DFT results

Formula & Space group & Case & Functional & Spectral width of the emission at room temperature [eV] & Total Huang-Rhys (HR) factor of the defect centre \\
\hline
RbAcS2 & R-3m & P on S's site & DFT-r2SCAN & 0.44 & 29.1 \\
ThSnS4 & I41/a & Ga on Sn's site & r²SCAN+rVV10 & 0.42 & 24.3 \\
BiThI7 & C2/m, monoclinic & Pb on the Bi site (Pb_Bi) & r²SCAN+rVV10 & 0.51 & 82.9 \\
ThSnI6 & P-31c, trigonal & In on the Sn site (In_Sn) & r²SCAN+rVV10 & 0.41 & 51.1 \\